Simulation summary

Within r2SCAN+rVV10, amorphous Sn₀.₆₂Ga₀.₂Hf₀.₁Si₀.₀₈O₁.₉ (remark: a learned potential made the glass) is found to have a vibrational specific heat (harmonic, T = 500 K) of 0.460 J/(g K) and a vibrational specific heat (harmonic, T = 600 K) of 0.477 J/(g K).

Within r2SCAN+rVV10, amorphous Hf₀.₅₂Al₀.₃₂Zr₀.₁₆O₁.₈₄ (remark: a learned potential made the glass) is found to have a vibrational specific heat (harmonic, T = 100 K) of 0.134 J/(g K), a vibrational specific heat (harmonic, T = 150 K) of 0.209 J/(g K), a vibrational specific heat (harmonic, T = 200 K) of 0.270 J/(g K), a vibrational specific heat (harmonic, T = 250 K) of 0.318 J/(g K), a vibrational specific heat (harmonic, T = 300 K) of 0.353 J/(g K) and a vibrational specific heat (harmonic, T = 400 K) of 0.400 J/(g K).

Within r2SCAN+rVV10, amorphous S₀.₃₉Ge₀.₂₂Sb₀.₂Se₀.₁₉ (remark: a learned potential made the glass) is found to have a vibrational specific heat (harmonic, T = 500 K) of 0.357 J/(g K) and a vibrational specific heat (harmonic, T = 600 K) of 0.360 J/(g K).

Within r2SCAN+rVV10, amorphous C50H50 at 1.605 g/cm³ (remark: a learned potential made the glass) is found to have a vibrational specific heat (harmonic, T = 100 K) of 0.304 J/(g K), a vibrational specific heat (harmonic, T = 150 K) of 0.512 J/(g K), a vibrational specific heat (harmonic, T = 200 K) of 0.716 J/(g K), a vibrational specific heat (harmonic, T = 250 K) of 0.921 J/(g K), a vibrational specific heat (harmonic, T = 300 K) of 1.13 J/(g K) and a vibrational specific heat (harmonic, T = 400 K) of 1.53 J/(g K).

Within r2SCAN+rVV10, amorphous Zn63In37 oxide (remark: a learned potential made the glass) is found to have a vibrational specific heat (harmonic, T = 500 K) of 0.488 J/(g K) and a vibrational specific heat (harmonic, T = 600 K) of 0.500 J/(g K).

amorphous Co₀.₄₇Fe₀.₃₄B₀.₁₉ was studied in DFT-r2SCAN (remark: a learned potential made the glass), where its vibrational specific heat (harmonic, T = 100 K) equals 0.231 J/(g K), its vibrational specific heat (harmonic, T = 150 K) equals 0.327 J/(g K), its vibrational specific heat (harmonic, T = 200 K) equals 0.384 J/(g K), its vibrational specific heat (harmonic, T = 250 K) equals 0.419 J/(g K), its vibrational specific heat (harmonic, T = 300 K) equals 0.443 J/(g K) and its vibrational specific heat (harmonic, T = 400 K) equals 0.470 J/(g K).

amorphous Te₀.₇₄Ge₀.₁₉S₀.₀₇ was studied in r2SCAN+rVV10 (remark: a learned potential made the glass), where its vibrational specific heat (harmonic, T = 500 K) equals 0.223 J/(g K) and its vibrational specific heat (harmonic, T = 600 K) equals 0.224 J/(g K).

amorphous Ta₀.₄₃Zr₀.₄₃Y₀.₁₄O₂.₁₅ was studied in r2SCAN+rVV10 (remark: a learned potential made the glass), where its vibrational specific heat (harmonic, T = 500 K) equals 0.425 J/(g K) and its vibrational specific heat (harmonic, T = 600 K) equals 0.440 J/(g K).